{"compound": "beta-Si3N4 (10-10) (clean surface)", "system": "surface N atom (bonded to 4 Si; 1.9 Å below the adsorbate-free surface's top heavy atom) beside intact adsorbed acetic acid, adsorption density 0.76 nm⁻²", "method": "PBEsol ΔSCF on r2SCAN+rVV10 geometries", "remark": "its lab check passed, but had no case like this; at best metastable, as a reacted form is lower; a bond of the surface opens", "N 1s core ionization energy (relative to the vacuum level of the surface with no adsorbate, calibrated using one experimental peak) [eV]": 404.39, "N 1s relative binding energy (substrate line set to zero) [eV]": 0.73}
{"compound": "cubic yttrium(III) oxide", "space_group": "No. 206", "system": "Pd hopping between interstitial positions, path: the lowest for long-range travel, charge 0", "method": "DFT (r2SCAN)", "remark": "a rival form or path lies close; not checked against measurements", "activation volume for migration (positive when the barrier increases with pressure) [Å3]": -3.9, "minimum ∂Em/∂ε_biax over orientations, (001) plane, tensile strain positive [meV/%]": 24, "maximum ∂Em/∂ε_biax over orientations, (001) plane, tensile strain positive [meV/%]": 55, "smallest signed change in migration barrier per unit tensile strain over all orientations, uniaxial stress along [110] [meV/%]": -11, "highest change in migration barrier per unit tensile strain over all orientations, uniaxial stress along [110] [meV/%]": 36}
{"compound": "4H-SiC(000-1) with one F on each top C atom", "system": "etch step F(g) → F (on its neighbour Si), with the surface's C-Si parted (the first reaction of F• near the C-Si back bond of (*Si)3CF), 0.98 nm² surface cell", "method": "r2SCAN+rVV10", "remark": "not checked against measurements; on the hexagonally stacked one of this polytype's two terraces", "adsorption energy of the unreacted molecule (negative = exothermic) [eV]": -0.11, "reaction energy with the separated reactants as the zero of energy [eV]": -2.35}
{"compound": "LaAlO3 glass", "system": "reaction Al-O + H2 → Al-H + H-O of one molecule with one Al-O bond, at one 1.76 Å bond picked for a low transition state, with the attacked Al bonded to 4 O, and the leaving O to 1 Al and 3 La at angles of 84°, 123° and 131° to the bond, with the molecule beside it, before it reacts", "method": "r2SCAN+rVV10", "remark": "a learned potential made the glass; other bonds change too", "Al(attacked)–O(leaving) distance [Å]": 1.76, "Al–H distance (attacked atom to the molecule's attacking atom) [Å]": 3.47, "H(attacking)–H(transferred) distance [Å]": 0.75, "O(leaving)–H(transferred) distance [Å]": 4.29}
{"compound": "unmodified nickel (111)", "system": "ordered monolayer of the thiol C11H22S (R-SH → RS* + ½ H2, R = undec-10-enyl)", "method": "r2SCAN+rVV10 on rev-vdW-DF2 geometries", "remark": "not checked against measurements; a small difference, which magnifies errors", "ΔE_rxn per additional molecule for a coverage change from 3.85 to 4.81 nm⁻² (exothermic if negative) [eV]": -2.5, "ΔE_rxn per additional molecule for a coverage change from 4.81 to 5.50 nm⁻² (exothermic if negative) [eV]": -3.0}
{"compound": "exchange reaction MoHF5(g) + AlH3(g) → MoH2F4(g) + AlH2F(g)", "method": "PBE0-D3(BJ)//ωB97X-D3(BJ)", "remark": "not checked against measurements; a species has a lower, rearranged form", "ΔH_rxn at 298 K [kJ/mol]": -130.3}
{"compound": "wurtzite gallium mononitride", "system": "Rh-on-Ga substitution, charge +1, spin 1/2, about C1 symmetry, nucleus: Rh with 4 N at 1.95 to 2.00 Å, part of the defect and with the most spin", "method": "PBEsol on HSE06 geometries", "spin-up minus spin-down electron count in the atom's Voronoi cell [electrons]": 0.510}
{"compound": "a Ge dangling bond (backed by two Si and one Ge) with N in place of the Ge near the interface of SiO2 on relaxed Si0.25Ge0.75(001)", "system": "0.9 Å into the Si0.25Ge0.75 from interface 1", "method": "TASK", "remark": "one site in one model; shallow levels aren't counted", "thermodynamically stable charge state for EF at the Si0.25Ge0.75 valence band maximum [e]": 0.00, "thermodynamically stable charge state at EF = E_CBM in Si0.25Ge0.75 [e]": -2}
{"compound": "clean (010)-oriented NiSi surface (Pnma convention, b shorter than a and c)", "system": "surface Ni atom (bonded to 5 Si, and to I of the adsorbate; level with the adsorbate-free surface's top heavy atom) beside intact adsorbed SiI4, adsorption density 0.89 nm⁻²", "method": "r2SCAN+rVV10", "remark": "the thin slab distorts; the surface is metastable, as it has a lower form; partly dissociated, with a bond stretched by over 18%; at best metastable, as a reacted form is lower", "d_min(Ni–Si) [Å]": 2.32, "longest Ni–Si bond length [Å]": 2.51, "Ni–I bond length to the adsorbate [Å]": 2.73}
{"compound": "metal-insulator-metal stack (amorphous SiO2, TiN(001) electrodes, O excess of 1.7 atoms/nm²)", "system": "Al on N's site (2.0 Å into the amorphous SiO2 from the electrode's outer plane; nearest its centre are Al at 0.0 Å, O at 1.8 Å and O at 1.8 Å) in a stack", "method": "PBEsol on r2SCAN geometries", "remark": "atoms' shifts narrowly missed their lab check; one small model of the interface; atoms move off their sites", "initial-state contribution to the defect-induced O 1s binding-energy shift of an atom 3.6 Å from the defect's center [eV]": 0.28, "initial-state contribution to the defect-induced N 1s binding-energy shift of an atom 3.8 Å from the defect's center [eV]": -0.03, "initial-state contribution to the defect-induced O 1s binding-energy shift of an atom 3.8 Å from the defect's center [eV]": 0.32, "initial-state contribution to the defect-induced Si 2p binding-energy shift of an atom 4.0 Å from the defect's center [eV]": 0.17}
{"compound": "reaction Hf(N(CH3)2)2(NH2)(Cp)* → Hf(N(CH3)2)(NH2)(Cp)* + N(CH3)2* on Hf/N-terminated HfN(100)", "method": "optB88-vdW//rev-vdW-DF2", "remark": "this method puts whole depositions too far uphill", "ΔrE for separately adsorbed species [eV]": -0.19}
{"compound": "hydroxylated α-Al2O3(0001), with 15.3 bridging OH per nm²", "system": "band of the skeletal bend at C bonded to three C and Ru (the higher in wavenumber of 2 such; one mode per cell) at the reacting site after the step Ru(dmbd)(CO)3 → Ru(dmbd)(CO)2* + CO (dmbd = 2,3-dimethylbutadiene), 1.4 nm² cell", "method": "DFT (PBEsol)", "remark": "such values missed their lab check in r2SCAN+rVV10; the product may have lower forms", "harmonic vibrational wavenumber ν̃ [cm^-1]": 604}